DFT results

We ran r²SCAN on HfRuGa$_{5}$ (P4/mmm) and found that its ρ$_{ab}$ (phonon-limited, 300 K) is 21.53 μΩ·cm, its c-axis resistivity due to electron-phonon scattering at 300 K is 31.41 μΩ·cm, its total EPC strength λ is 0.582 and its mean free path of electrons at 300 K is 5.461 nm. We ran PET-OMat-S (machine-learned potential) on Ti$_{2}$NiAu (P4mm) and found that its mean atomic volume is 15.3 A^3/atom. We ran vdW-DF2 on tungsten dioxydifluoride (Pmc2$_{1}$) and found that its mean atomic volume is 20.5 A^3/atom. When BeMg3Te4 (Cm) (-0.5% uniaxial strain along [010]) is calculated with CAM-B3LYP, the calculated minimum direct band gap is 5.936 eV. We ran HSE06 on Al$_{2}$GeSe (I-42d) ((001) biaxial strain, ε$_{∥}$ = +3%, ε$_{⊥}$ = 0) and found that its calculated energy band gap is 1.86 eV. When MoRu$_{3}$Al$_{2}$ (P4/mmm) (cell parameters taken from MoRu$_{3}$Si$_{2}$) is calculated with SG4 (remark: without LO-TO splitting), the top zone-centre optical mode is 369 cm^-1. We ran HSE06+D3 on TeAsCl (P6$_{3}$mc) (remark: without LO-TO splitting) and found that its top zone-centre optical mode is 269 cm^-1. We ran PBEsol on InCu2PSe4 (I-42m) and found that its lowest Γ-point phonon frequency excluding acoustic modes (imaginary reported as negative) is 35.44 cm^-1.